First-principles data

Task: estimate the transition-state theory on RPBE with r2SCAN+rVV10's prefactor result for a single V adatom on Au(100) (remark: the same calculation in r2SCAN+rVV10 missed its lab check on barriers; the prefactor is assumed, and may be tenfold off; only a scale, as the barrier is under 3 kT).
Answer: k_ex per path, adatom ↔ surface atom (T = 100 °C) 3.4e+11 s⁻¹, k_ex per path, adatom ↔ surface atom (T = 250 °C) 7.5e+11 s⁻¹ and k_ex per path, adatom ↔ surface atom (T = 400 °C) 1.2e+12 s⁻¹